DFT results

Within r²SCAN, BaTaVO6 (space group P3) is found to have a maximum longitudinal piezoelectric modulus e of 0.59 C/m2, a largest longitudinal piezoelectric charge coefficient of 8.4 pC/N, a max. piezo charge constant d (shear mode) of 16.6 pC/N, a hydrostatic charge coefficient d_h (absolute value) of 4.1 pC/N, a maximum longitudinal piezoelectric voltage coefficient of 45.2 mV m/N and a square of the maximum thickness-mode electromechanical coupling factor of 1.5 %.

Within r²SCAN, Ba5Re3O15Br (space group P6_3cm) is found to have a maximum longitudinal piezoelectric modulus e of 0.47 C/m2, a largest longitudinal piezoelectric charge coefficient of 7.8 pC/N, a max. piezo charge constant d (shear mode) of 10.4 pC/N, a hydrostatic charge coefficient d_h (absolute value) of 2.2 pC/N, a maximum longitudinal piezoelectric voltage coefficient of 82.4 mV m/N and a square of the maximum thickness-mode electromechanical coupling factor of 2.6 %.

Within r²SCAN+U+rVV10 and HSE06, CoMoTeO6 (space group P21212) is found to have a maximum longitudinal piezoelectric modulus e of 0.09 C/m2, a largest longitudinal piezoelectric charge coefficient of 1.5 pC/N, a max. piezo charge constant d (shear mode) of 5.0 pC/N, a hydrostatic charge coefficient d_h (absolute value) of 0.0 pC/N, a maximum longitudinal piezoelectric voltage coefficient of 12.5 mV m/N and a square of the maximum thickness-mode electromechanical coupling factor of 0.1 %.

Within r²SCAN, orthorhombic bismuth metasilicate (space group Cmc2_1) is found to have a maximum longitudinal piezoelectric modulus e of 4.00 C/m2, a largest longitudinal piezoelectric charge coefficient of 26.6 pC/N, a max. piezo charge constant d (shear mode) of 43.9 pC/N, a hydrostatic charge coefficient d_h (absolute value) of 40.4 pC/N, a maximum longitudinal piezoelectric voltage coefficient of 53.2 mV m/N and a square of the maximum thickness-mode electromechanical coupling factor of 22.0 %.

Within r²SCAN, Mg2AlSbO6 (space group R3) is found to have a maximum longitudinal piezoelectric modulus e of 0.66 C/m2, a largest longitudinal piezoelectric charge coefficient of 2.5 pC/N, a max. piezo charge constant d (shear mode) of 3.0 pC/N, a hydrostatic charge coefficient d_h (absolute value) of 0.8 pC/N, a maximum longitudinal piezoelectric voltage coefficient of 22.9 mV m/N and a square of the maximum thickness-mode electromechanical coupling factor of 1.2 %.

Y2Cu2O2SeS (space group P4mm) was studied in r²SCAN, where its maximum longitudinal piezoelectric modulus e equals 0.39 C/m2, its largest longitudinal piezoelectric charge coefficient equals 5.8 pC/N, its max. piezo charge constant d (shear mode) equals 14.1 pC/N, its hydrostatic charge coefficient d_h (absolute value) equals 1.8 pC/N, its maximum longitudinal piezoelectric voltage coefficient equals 33.4 mV m/N and its square of the maximum thickness-mode electromechanical coupling factor equals 0.7 %.

defect chalcopyrite cadmium gallium telluride was studied in r²SCAN+rVV10 and r²SCAN, where its maximum longitudinal piezoelectric modulus e equals 0.12 C/m2, its largest longitudinal piezoelectric charge coefficient equals 2.4 pC/N, its max. piezo charge constant d (shear mode) equals 5.2 pC/N, its hydrostatic charge coefficient d_h (absolute value) equals 0.0 pC/N, its maximum longitudinal piezoelectric voltage coefficient equals 23.7 mV m/N and its square of the maximum thickness-mode electromechanical coupling factor equals 0.2 %.

Within r²SCAN, InAl2N3 (space group Cmc21) is found to have a maximum longitudinal piezoelectric modulus e of 1.48 C/m2, a largest longitudinal piezoelectric charge coefficient of 6.0 pC/N, a max. piezo charge constant d (shear mode) of 7.6 pC/N, a hydrostatic charge coefficient d_h (absolute value) of 0.7 pC/N, a maximum longitudinal piezoelectric voltage coefficient of 55.1 mV m/N and a square of the maximum thickness-mode electromechanical coupling factor of 6.3 %.